First-principles data

We ran HSE on the RbKAuAs (110) surface (space group #40) (slab thickness = 4.9 Å) and found that its valence band maximum below the vacuum level is 2.5 eV.
When the BaAuSn3 (100) surface (space group #107) (slab thickness = 7.5 Å) is calculated with HSE (remark: doubtful: it includes the strain energy of another functional's geometry), the surface energy per unit area is 0.5 J/m².
When TiNbO4 (space group #109) is calculated with HSE, the calculated bandgap energy is 0.0 eV.
We ran GGA-PBEsol on BaSnF6 (space group Fm-3m) and found that its calculated maximum gap around the Fermi energy is 5.793 eV and its calculated energy gap between occupied and unoccupied states is 5.793 eV.
When Sn_Ga (next to 1 Ga and 3 Te) in a sheet of Ga2TeS (1-in-18 replacement) is calculated with HSE (remark: doubtful), the CBM depth below vacuum is 3.6 eV.
When As substituting for P (2-fold site) in AlSiP3 (space group Pnma) (1 in 24) is calculated with r²SCAN, the calculated maximum gap around the Fermi energy is 0.472 eV and the calculated energy gap between occupied and unoccupied states is 0.472 eV.
We ran MACE-MPA-0 (machine-learned potential) on the NbPt6Ni2 (100) surface (space group #12) (slab thickness = 11.0 Å) and found that its surface energy per unit area is 1.8 J/m².
When InGa2 (space group Fd-3m) is calculated with r²SCAN, the length of lattice vector a is 7.967 Å.